Formula  Symmetry  Theory  Remark  Calculated band gap [eV]  lab value
PbAl2O4  Ama2  r²SCAN  -  4.47  -
CPbSc3  Pm-3m  r²SCAN  -  0.00  -
CaLa7N16O8Ta8  P1  HSE06  -  0.61  -
BaCu6Ge2S8  Pbcm  HSE06  -  2.20  -
Ba3O6Y2  I4/mmm  HSE06  -  3.99  -
Ca3InSn3  Imm2  r2SCAN+rVV10  -  0.00  -
F48GeP16Pd3  R3m  HSE06  -  1.89  -
CrLa8O32V7  P1  HSE06  -  2.67  -
InO9V3  C2/c  HSE06  -  4.33  -
Ca2FeNb3Nd2O14  P2/c  r2SCAN+U  4f levels left out  2.84  -
CuInSe4Sn  I-4  HSE06  -  1.26  CuInSe4Sn (tetragonal): band gap 0.71 eV
Nb8O32Pr7Sr  C2  r²SCAN  4f levels left out  0.00  -